Computed values

DFT-r2SCAN run on TiOsP (space group Pnma) finished: density = 10.74 g/cm³, energy above competing phases = -57 meV/atom, cohesive energy = 6.33 eV/atom, states at Fermi level = 0.60 per eV per atom
DFT-r2SCAN run on CuCN (space group P6_3mc) finished: magnetic moment = 0.00 μB per atom
r2SCAN+U run on KNaNi2O4 (space group Pmm2) finished: magnetic moment = 0.00 μB per atom
r2SCAN+rVV10 run on BaRu2O6 (space group P-31m) finished: largest atomic moment = 1.38 μB, magnetisation = 0.00 T
DFT-r2SCAN run on HfNiAl (space group P-62c) finished: formation energy = -0.67 eV per atom
DFT-PBEsol run on TiCu2 (space group I4/mmm) (remark: the magnetic order is undecided) finished: largest atomic moment = 0.23 μB, magnetisation = 0.00 T, size of the spin polarisation at Fermi level = 0.0 %, lead of parallel spins over the best other order = -2 meV per magnetic atom
DFT-r2SCAN run on ThCo4Ni (space group P-6m2) finished: formation energy = -0.09 eV per atom
r2SCAN+U run on BaCoF4 (space group I4_1/a) (remark: the magnetic order is undecided) finished: magnetic moment = 0.00 μB per atom